Simulation summary

ordered In0.6Al0.4P0.6As0.4 [R3m] by HISS (remark: doubtful) → effective mass of electrons 0.34 m_0